MoGeO4 in I41md; PET-OMat-S (machine-learned potential); lowest optical phonon at the zone centre (negative if imaginary) 159.3 cm⁻¹